Simulation summary

r²SCAN+rVV10 gives cubic rocksalt (B1) ZnO with lithium and yttrium substituting 25% and 25% of the cations, respectively (0 GPa, Zn24Li12Y12O48 quasirandom supercell, single configuration) an average effective coordination number of Zn of 5.5, a mean Zn bond length of 2.137 angstrom, an average effective coordination number of Y of 5.8, a mean Y bond length of 2.238 angstrom, an average effective coordination number of Li of 4.4 and a mean Li bond length of 2.126 angstrom.
r²SCAN+rVV10 predicts that the etch step (*N)2SiF2 + HF(g) + HF(g) → (*N)SiF3 + *NH + HF(g) (HF breaking the Si-N back bond, with a second HF as the proton's relay; once the site has reacted with 1 HF) on β-Si3N4(10-10) (NH2: 4.5 nm⁻², NH: 4.5 nm⁻²) (periodic slab with a lateral area of 1.32 nm²) has a highest occupied eigenvalue of the reacted slab, referenced to the vacuum level, with no gas-phase products present of -5.08 eV, a vacuum-referenced energy of the slab's lowest unoccupied state after reaction and desorption of any volatile product of -0.97 eV and a change in supercell dipole along the outward surface normal, from the pre-reaction surface to the post-reaction surface free of gaseous products of -0.08 e Å.
PBEsol on rescaled r²SCAN geometries gives the interstitial H-H pair in molybdenum (Im-3m) (supercell: 108 sites, separation: 1.62 Å, shared host neighbors: 3, Mo neighbors of each H: 4) (remark: not checked against measurements) a binding energy (positive for attraction) of -0.374 eV.
r2SCAN gives iron at the gallium position complexed with fluorine at the oxygen position in beta-gallium sesquioxide (C2/m) (most favourable atomic arrangement for each defect charge) (remark: the pair may not be bound; the supercell may bias an open shell's anisotropy; not checked against measurements) a gradient of formation energy against tensile biaxial strain, (001) plane, charge +2, p-type limit (EF at VBM) of 14 meV/% and a dE_f/dε (uniaxial stress ∥ [100], tensile ε > 0, q = +2, EF = E_VBM) of 50 meV/%.
RPBE//rev-vdW-DF2 predicts that the reaction Al(CH3)* → Al* + CH3* on Al-terminated Al3Ti(110) precovered with 10.7 C per nm² (1.4 nm² cell) (remark: the surface itself rearranges; the layer has a lower arrangement that the search missed; the saddle has no imaginary mode on a rigid slab; may include a further rebuilding of the surface) has an energy barrier for the surface reaction from the adsorbed initial state of 0.69 eV.
r2SCAN gives Sr on Hf's site in HfZrO4 (Pc) (polar orthorhombic phase, Hf and Zr in alternate (001) planes, charge 0, atom: Sr with 8 O at 2.34 to 2.88 Å, part of the defect) a ground-state q_Bader(Sr) of 1.61 e.
r2SCAN predicts that fluorine interstitial at the coincident-site interface joining Al3Sc(111) to the N-terminated WC-type TaN(0001) face (Γ = 1/0.87 atoms/nm², 1:4 interface supercell, twisted by 0°, TaN lattice strained -1.6% and -1.6%) (remark: not checked against measurements; an idealized interface, with no sites tried inside the TaN; the fracture surfaces are metastable; the conductor would break within itself first) has a free-surface segregation energy from an interstitial site in bulk Al3Sc (negative if bound), solute on the TaN fracture surface of -3.44 eV.
HSE06-D3(BJ)//r²SCAN+rVV10 gives the reaction SnCl3* → SnCl2* + Cl* (decomposition of an adsorbed fragment; the group's Cl moves to a surface Si atom that is three or more bonds from its site, and its Sn atom bonds to a surface Si atom that is three or more bonds from its site) at the two atoms of one dimer (Si-SnCl3 and Si-Cl) on Si(001)-(2×1), bare except at the reaction site (2.36 nm² slab cell) (remark: r2SCAN+rVV10 missed its lab check on barriers; a higher saddle may lie on the way; may be too high, as neighbouring dimers tilt alike at a saddle; the saddle covers only a later part of the step; the saddle covers only part of the step; the surface rearranged as it relaxed) a barrier for the reverse reaction of -0.07 eV.
ωB97M-V without VV10//ωB97X-D3(BJ) gives gaseous TiCl3(hfac) (name: trichloro(hexafluoroacetylacetonato)titanium) a molecular dipole moment of 3.23 D.
LC-ωPBE-D3(BJ)/SMD//B3LYP-D4 with no outer waters gives the aqueous conversion of [Ce(H3SiO4)2(OH)(H2O)4] (distorted capped trigonal prismatic, doublet, ligand bound by 2 O, protonated at O ×6) to [Ce(H2SiO4)(H3SiO4)(H2O)5] (dodecahedral, doublet, ligand bound by 3 O, protonated at O ×5) (balanced by liquid water; ligand, in any protonation state: silicate) (remark: not checked against measurements) a standard free energy change ΔG° at 25 °C of 15.0 kJ/mol.
r²SCAN+rVV10 gives the reaction O-BiCl2* + Sb(SiMe3)3 → O-BiCl(Sb(SiMe3)2)* + SiMe3Cl (ligand swap with a co-reactant; following O-H* + BiCl3 → O-BiCl2* + HCl; the grafted Bi is bonded to one O of the surface) on hydroxylated (101) surface of α-cristobalite SiO2, 4.9 OH nm⁻², all single silanols (1.63 nm² slab cell) (remark: not checked against measurements) a ΔE‡ (from the adsorbed state) of 0.93 eV, an energy of the transition state above the separated reactants of -0.21 eV, a reverse activation energy from the adsorbed products of 0.98 eV and a ΔE‡_overall, largest rise from any state to a subsequent one, desorption step included of 0.93 eV.
harmonic transition-state theory on rev-vdW-DF2 gives the reaction Ti(N(CH3)2)2Cl2* + SiI3* → Ti(N(CH3)2)2Cl* + SiClI3* on Si-terminated C49-TiSi2(021) (axes a < c < b) (remark: this method missed its lab check on barriers; further bonds break past the saddle) a log10 of the site-normalized backward rate constant in s⁻¹ at unit coverages, 300 °C of 13.1.